Simulation summary

compound; method; DOS within ~0.4 eV of EF [states/eV per atom]
CrB-type PtZr; HSE06; 0.370